Formula & Space group & Case & Theory & Remark & Result \\
\hline
IrNb & Pmma & Nb-site Fe (Fe_Nb) (site 2 of 2), site fraction 1/12 & r²SCAN & - & density of states within about 0.4 eV of the Fermi level 0.770 states/eV per atom; spin polarisation near the Fermi level -3.19 %; largest spin moment on one atom 2.836 μB \\
Nb3Ti3GeSi2 & P-62m & - & PET-MAD-S 1.6 (machine-learned potential) & - & elastic constant C44 96.56 GPa; Poisson's ratio (Hill average) 0.274; longitudinal speed of sound in a polycrystal 6.643 km/s; transverse speed of sound in a polycrystal 3.710 km/s; elastic Debye temperature 487.2 K \\
CoPt2Ni3 & Cm & - & HSE & doubtful: it includes the strain energy of another functional's geometry & energy of formation -0.35 eV per atom \\
Ga2In2NAs3 & Pmm2 & - & GGA-PBEsol & - & volume 21.8 Å³ per atom \\
BiKSeTe(11-20) slab & R3m & film thickness 6.6 Å & r²SCAN+D4 & - & surface energy 0.51 J/m² \\
WNb3Se8 & Cm & - & r²SCAN+D3(BJ) & - & mean spacing of the layers 6.389 Å \\
RaMn2O3 & C2/m & - & r²SCAN+rVV10 & - & largest spin moment on one atom 4.112 μB \\
Zn9Mg2Ca & C2/m & Zn-site Al (Al_Zn) (site 2 of 3), site fraction 1/27 & GGA-PBEsol & - & density of states within about 0.4 eV of the Fermi level 0.281 states/eV per atom \\
VMo3S6Se2 & Pm & neutral Se vacancy defect (Va_Se) (next to 1 Mo and 2 V), 24-atom cell, μi = μi(pure element) & rev-vdW-DF2 & doubtful: it includes the strain energy of another functional's geometry & defect formation energy 2.18 eV \\
SnGe4Si & I-4m2 & - & HSE & - & lattice constant a 4.089 Å; lattice constant c 17.38 Å; density 4.998 g/cm³; mean distance to the nearest neighbour 2.482 Å; shortest distance between two atoms other than H 2.445 Å \\
AlCr3Nb2 & R-3m & neutral Nb-on-Cr antisite (Nb_Cr), 24-atom cell, μi = μi(pure element) & SCAN & doubtful: it includes the strain energy of another functional's geometry & defect formation energy 0.62 eV \\
Ca3Ba3As4P2 & R32 & - & evGW@r²SCAN & - & calculated band gap 1.07 eV \\